| Compound | Symmetry | Case | Theory | Remark | Result |
|---|---|---|---|---|---|
| rhombohedral La$_3$O$_3$Se | R$\bar{3}$, #148 | - | r2SCAN meta-GGA | - | compression modulus 84 GPa |
| orthorhombic intermetallic BaMg$_5$Ag$_2$ | Immm, #71 | (103) surface | r2SCAN meta-GGA | on (103), next to Ba and Mg | kinetic barrier to dissociative adsorption of H$_2$ gas with the r2SCAN meta-GGA 0.403 eV; ΔE‡_diss(H$_2$*, r²SCAN) 0.46 eV; transition-state energy E$_{TS}$ for dissociative adsorption of H$_2$ (r²SCAN) 0.40 eV; r2SCAN dissociative adsorption energy of H$_2$ (adjacent fragments) -0.62 eV |
| 9R-BaRuO3 | R-3m | (10-11) surface | r2SCAN meta-GGA | on the second side of (10−11), next to O and Ru | ΔE‡_diss(H$_2$*, r²SCAN) 0.67 eV; kinetic barrier to dissociative adsorption of H$_2$ gas with the r2SCAN meta-GGA 0.049 eV; r2SCAN dissociative adsorption energy of H$_2$ (adjacent fragments) -1.15 eV; transition-state energy E$_{TS}$ for dissociative adsorption of H$_2$ (r²SCAN) 0.05 eV |
| orthorhombic rubidium palladium selenide (Rb$_2$PdSe$_2$) | Immm, #71 | (011) surface | r2SCAN+rVV10 | - | IP 3.27 eV |
| LaCo2As2 | I4/mmm | double counting: fixed, kelvin: 600 | r2SCAN+DMFT at 600 K with a fixed double counting, paramagnetic | - | DMFT gap in the paramagnetic phase 0.0 eV |
| tetragonal intermetallic LiPd$_4$Au$_4$ | I4/mmm, #139 | (100) surface, slab: large | r2SCAN meta-GGA | - | DFT-r2SCAN OH adsorption energy -0.11 eV; DFT-r2SCAN OOH adsorption energy 3.27 eV; r2SCAN adsorption energy difference (OH minus OOH) -3.382 eV |
| tetragonal platinum tin oxide (PtSnO$_4$) | I4$_1$md, #109 | - | r2SCAN, harmonic | - | lowest Γ-point optical phonon frequency (r2SCAN, negative if imaginary) 49 1/cm; max. phonon frequency at q = 0 (r2SCAN, without NAC) 787 1/cm; lowest phonon frequency at cell-doubling wave vectors from r2SCAN (negative values denote imaginary modes) 79 1/cm; most negative vibrational frequency with the r2SCAN meta-GGA (0 if all frequencies are real) 0 1/cm; highest r2SCAN phonon frequency 788 1/cm; mean vibrational frequency from the r²SCAN functional 399 1/cm |
| hexagonal Ba$_3$RhC$_3$N$_3$ | P6$_3$/m, #176 | - | G0W0 with spin-orbit coupling | - | theoretical bandgap 1.29 eV |
| orthorhombic intermetallic HfTi$_2$ | Cmcm, #63 | spin polarisation off | r2SCAN meta-GGA | - | D$_{calc}$ 7.99 g cm⁻³; cohesion energy 5.21 eV atom⁻¹; DOS at the Fermi level 0.867 per eV per atom |
| wurtzite InN | P63mc | (10-10) surface | RPBE | - | ΔE$_{ads}$(COOH) at the RPBE level -1.74 eV |
| tetragonal SnMg$_2$GeP$_4$ | I$\bar{4}$, #82 | iron dopant on a germanium site | the study of a defect (r2SCAN, against HSE06's band edges) | - | E$_f$(defect) at E$_F$ = (E$_V$ + E$_C$)/2 for the most favorable chemical potentials 2.06 eV; defect formation energy E$_f$ (most stable site, E$_F$ at mid-gap, growth conditions favoring the defect) 2.06 eV |
| orthorhombic TiNiSi | Pnma | - | r2SCAN meta-GGA | - | D$_{calc}$ 5.75 g cm⁻³; decomposition energy ΔE$_d$ (compound minus competing phases) -81 meV atom⁻¹; cohesion energy 5.54 eV atom⁻¹; DOS at the Fermi level 0.12 per eV per atom |